Calculated properties

Task: estimate the r²SCAN result for the V3Rh/Ge (111) interface.
Answer: interface energy 0.53 J/m²

Q: What does r²SCAN give for the Nb3Au2/InP (100) interface?
A: The interface energy is -0.19 J/m².

Task: estimate the r²SCAN result for the Hf2Cu/Ge (100) interface.
Answer: interface energy -0.11 J/m²

Task: estimate the r²SCAN result for the Ti2Cu3/AlP (001) interface.
Answer: interface energy -0.08 J/m²

Q: What does r²SCAN give for the LaPb3/AlN (10-10) interface?
A: The interface energy is 1.33 J/m².

Task: estimate the r²SCAN result for PtGa2 on InGaP2(001).
Answer: interface energy 0.55 J/m²

Q: What does r²SCAN give for ZrTe3 on CdSe(000-1)?
A: The interface energy is 0.23 J/m².

Q: What does r²SCAN give for the Ti2Cu3/CdZnTe2 (001) interface?
A: The interface energy is 0.34 J/m².

Q: What does r²SCAN give for the TaB2/GaN (000-1) interface?
A: The interface energy is 0.01 J/m².

Task: estimate the r²SCAN result for the Zr3In/ZnO (0001) interface.
Answer: interface energy -5.54 J/m²

Q: What does r²SCAN give for the Hf5Ga3/ZnO (0001) interface?
A: The interface energy is -3.98 J/m².

Q: What does r²SCAN give for Ta5Si3 on Si(001), with segregated Ba?
A: The interface energy is 1.31 J/m².

Task: estimate the r²SCAN result for VB2 on Si(111).
Answer: interface energy 1.52 J/m²

Q: What does r²SCAN give for the AgZn/ZnO (0001) interface?
A: The interface energy is 1.13 J/m².

Q: What does r²SCAN give for the TaCr2/GaN (0001) interface?
A: The interface energy is 1.13 J/m².

Q: What does r²SCAN give for the PdSi/AlSb (001) interface?
A: The interface energy is 0.37 J/m².

Q: What does r²SCAN give for the PtSi/6H-SiC (000-1) interface?
A: The interface energy is 1.29 J/m².

Task: estimate the r²SCAN result for the Ti3Rh5/GaN (10-10) interface.
Answer: interface energy 0.78 J/m²

Task: estimate the r²SCAN result for the VRh3/InP (100) interface.
Answer: interface energy 0.02 J/m²

Task: estimate the r²SCAN result for Sr5Si3 on Si(110), with segregated Te.
Answer: interface energy -0.08 J/m²

Q: What does r²SCAN give for the BeCu/Ge (100) interface?
A: The interface energy is 1.27 J/m².

Task: estimate the r²SCAN result for Ag3In on AlGaN2(10-10).
Answer: interface energy 1.59 J/m²

Task: estimate the r²SCAN result for the V2C/diamond (100) interface.
Answer: interface energy 4.18 J/m²

Task: estimate the r²SCAN result for RuSb on AlGaN2(000-1).
Answer: interface energy 2.14 J/m²